Calculated properties

crystal & case & functional & remark & result \\
\hline
a-SiO₂ surface, OH coverage 4.1 nm⁻² & etch step (*O)2SiF2 + HCl(g) + H2O(g) → (*O)SiClF2 + *OH + H2O(g) (HCl breaking the Si-O back bond, with H2O as the proton's relay; once the site has reacted with 1 HF), initial first coordination shell of one Si: F at 1.57, 1.58 Å and O at 1.59, 1.61 Å, in-plane cell area 1.45 nm² & transition-state theory on RPBE//r2SCAN+rVV10 & r2SCAN+rVV10 missed its lab check on barriers; one patch of a glass that a learned potential made; one site of one small amorphous model; the products lie above the transition state; the surface is metastable, as it has a lower form & log10 of the rate coefficient in s⁻¹ for crossing the activation barrier from the adsorbed state, 25 °C -8.4; log10 of the rate coefficient in s⁻¹ for crossing the activation barrier from the adsorbed state, 250 °C 0.1; log10 of the rate coefficient in s⁻¹ for crossing the activation barrier from the adsorbed state, 600 °C 4.5 \\
H-terminated Ge(001)-(2×1) & reaction H* + H* → H2(g) (recombinative desorption) with one atom from each of two neighbouring top atoms that aren't dimerised (GeH-H and GeH-H), 2.56 nm² surface cell & transition-state theory on r2SCAN+rVV10 & this method missed its lab check on barriers; a lower path may exist & base-10 logarithm of the barrier-crossing rate constant in s⁻¹ at 300 °C -2.5; base-10 logarithm of the barrier-crossing rate constant in s⁻¹ at 400 °C 0.2; base-10 logarithm of the barrier-crossing rate constant in s⁻¹ at 500 °C 2.2 \\
GaN(0001) surface with spectator H adatoms away from the reaction site & reaction NH3(g) + CH3* → NH2* + CH4(g) (exchange with a surface group; the molecule's H atom bonds to the surface group's C atom, and the rest of the molecule stays on the surface) at a surface Sc atom next to Ga, fractional H surface coverage 0.75, Ga-H at a neighbouring site, slab supercell with 1.05 nm² surface area per side & transition-state theory on rev-vdW-DF2//r2SCAN+rVV10 & not checked against measurements & lg(k/s⁻¹), adsorbed state → TS, at 700 °C 11.1; lg(k/s⁻¹), adsorbed state → TS, at 900 °C 11.3; lg(k/s⁻¹), adsorbed state → TS, at 1100 °C 11.5 \\
NH₂/NH-terminated β-Si₃N₄(0001) (6.0 NH₂ nm⁻², 6.0 NH nm⁻²) & reaction Mo(CO)6 → Mo(CO)5* + CO (neutral ligand's displacement), 1.50 nm² surface cell & transition-state theory on ωB97M-V//r2SCAN+rVV10 & not checked against measurements & lg(k/s⁻¹), adsorbed state → TS, at 300 °C 0.7; lg(k/s⁻¹), adsorbed state → TS, at 400 °C 2.4 \\
otherwise saturated H/Si(001)-(2×1) surface & reaction F* + H* → HF(g) (recombinative desorption) at the two atoms of one dimer (Si-F and Ge-H), 2.36 nm² supercell & transition-state theory on HSE06-D3(BJ)//r2SCAN+rVV10 with a ωB97M-V cluster correction & r2SCAN+rVV10 missed its lab check on barriers; the products lie above the transition state & common logarithm of the barrier-crossing rate coefficient in s⁻¹ at 400 °C -6.4; common logarithm of the barrier-crossing rate coefficient in s⁻¹ at 600 °C -1.9; common logarithm of the barrier-crossing rate coefficient in s⁻¹ at 800 °C 1.0; common logarithm of the barrier-crossing rate coefficient in s⁻¹ at 1000 °C 2.9 \\
Si(001)-(2×1)-H surface with the in-plane lattice strained −3.0% from its unstrained value & reaction H* + H* → H2(g) (recombinative desorption) at the two atoms of one dimer (Si-H and Si-H), 2.22 nm² surface cell & transition-state theory on rev-vdW-DF2//r2SCAN+rVV10 & r2SCAN+rVV10 missed its lab check on barriers & base-10 logarithm of the barrier-crossing rate constant in s⁻¹ at 400 °C -5.0; base-10 logarithm of the barrier-crossing rate constant in s⁻¹ at 600 °C -0.7; base-10 logarithm of the barrier-crossing rate constant in s⁻¹ at 800 °C 1.9; base-10 logarithm of the barrier-crossing rate constant in s⁻¹ at 1000 °C 3.7 \\
OH-terminated 4H-SiC(0001) (one OH per surface Si atom) & etch step (*C)3Si(OH) + HF(g) + H2O(g) → (*C)3SiF + H2O(g) + H2O(g) (HF replacing OH, with H2O as the proton's relay), 0.98 nm² surface cell & transition-state theory on HSE06-D3(BJ)//r2SCAN+rVV10 with a CCSD(T) cluster correction & r2SCAN+rVV10 missed its lab check on barriers; on the hexagonally stacked one of this polytype's two terraces & log₁₀[k(25 °C)/s⁻¹] for reaction from the adsorbed complex -17.7; log₁₀[k(250 °C)/s⁻¹] for reaction from the adsorbed complex -5.5; log₁₀[k(600 °C)/s⁻¹] for reaction from the adsorbed complex 0.8 \\
hydroxylated wurtzite ZnO(0001), with 5.6 bridging OH per nm² & reaction O-H* + Sn(iPr)(NMe2)3 → O-Sn(iPr)(NMe2)2* + HNMe2 (first ligand exchange), 1.08 nm² cell & transition-state theory on HSE06-D3(BJ)//r2SCAN+rVV10 & r2SCAN+rVV10 missed its lab check on barriers; the polar slab has an unscreened field; the products lie above the transition state & lg(k/s⁻¹), adsorbed state → TS, at 100 °C 11.8; lg(k/s⁻¹), adsorbed state → TS, at 200 °C 12.0 \\
W(110) whose terrace holds 3.5 I atoms per nm² & etch step *WI3 + *I → WI4(g) (the W is an adatom, and takes I from the terrace), 1.13 nm² surface cell & transition-state theory on rev-vdW-DF2//r2SCAN+rVV10 & not checked against measurements; other bonds change too; the products lie above the transition state & log10 of the first-order rate constant k (s⁻¹) for crossing the barrier at 25 °C 7.4; log10 of the first-order rate constant k (s⁻¹) for crossing the barrier at 250 °C 9.6; log10 of the first-order rate constant k (s⁻¹) for crossing the barrier at 600 °C 10.7 \\
TiN(111), with a full layer of NH in the places of the next N & reaction N-TiCl3* + NH3 → N-TiCl2(NH2)* + HCl (co-reactant's ligand exchange; following N-H* + TiCl4 → N-TiCl3* + HCl; the grafted Ti is bonded to one N and two NH of the surface), 0.93 nm² surface cell & transition-state theory on RPBE//r2SCAN+rVV10 & r2SCAN+rVV10 missed its lab check on barriers; a lower path may exist; the products lie above the transition state & lg(k/s⁻¹), adsorbed state → TS, at 300 °C 1.6; lg(k/s⁻¹), adsorbed state → TS, at 400 °C 3.3 \\
bare Mo(110) & reaction OMe* + H* → MeOH (ligand's removal by adsorbed hydrogen; following MeOH → OMe* + H*), 1.12 nm² cell & transition-state theory on rev-vdW-DF2//r2SCAN+rVV10 & not checked against measurements; the products lie above the transition state & base-10 logarithm of the barrier-crossing rate constant in s⁻¹ at 100 °C -10.7; base-10 logarithm of the barrier-crossing rate constant in s⁻¹ at 200 °C -5.5; base-10 logarithm of the barrier-crossing rate constant in s⁻¹ at 300 °C -2.2; base-10 logarithm of the barrier-crossing rate constant in s⁻¹ at 400 °C 0.2 \\
clean (0001) surface of Ru & reaction Cl* + SiH3* → SiH3Cl (ligand's removal by a reducing agent's fragment; following SiH3Cl → SiH3* + Cl*; the grafted Si is bonded to three Ru of the surface), 1.01 nm² surface cell & transition-state theory on rev-vdW-DF2//r2SCAN+rVV10 & not checked against measurements; other bonds change too; the products lie above the transition state & lg(k/s⁻¹), path start → TS, at 100 °C 2.3; lg(k/s⁻¹), path start → TS, at 200 °C 4.7; lg(k/s⁻¹), path start → TS, at 300 °C 6.2; lg(k/s⁻¹), path start → TS, at 400 °C 7.2 \\